Simulation summary

* Ba2IrO4 [I4/mmm]: PET-OMat-S (machine-learned potential) atomic volume 15.9 Å³ per atom